Computed values

Crystal & Symmetry & Method & Density of states within about 0.4 eV of the Fermi level [states/eV per atom] \\
\hline
Nb₂W₂S₅Se₃ & Pm, #6 & rVV10 & 0.549 \\